| Formula | Case | Functional | Remark | C_Q(⁷¹Ga) [MHz] |
|---|---|---|---|---|
| amorphous InGaZnO4 of low density (5.53 g/cm³) | Ga atom (bonded to 4 O; 3.95 Å from the defect) at interstitial H (charge +1; as a hydroxyl; nearest metals Zn at 2.4 Å, Ga at 2.5 Å, Ga at 2.5 Å, In at 2.6 Å and In at 3.0 Å) | LAK on r²SCAN geometries | such values missed their lab check; a learned potential made the glass | -18.4 |